Computed values

compound  space group  system  method  remark  electron effective mass [electron masses]
W2SO5  P4mm  -  HSE06  doubtful  0.32
CaSn2Br6  R-3m  -  rVV10  -  0.40
lutetium yttrium oxide (LuYO₃)  P2₁/m  -  N12  -  0.57
CdPSeS₂  C2/m  -  LMBJ  -  0.35
calcium indium chloride (CaInCl₃)  Cmcm  -  PBEsol  -  0.51
francium cesium chloride (FrCs₃Cl₄)  Cmmm  -  HSEsol  -  0.39
Ba₃Sr₃S₂Se₄  C2  -  r²SCAN  doubtful  0.42
PbSb2O6-type calcium metaantimonate  -  (0001) in-plane biaxial strain of -4.5%, no out-of-plane cell relaxation  PBEsol  -  0.42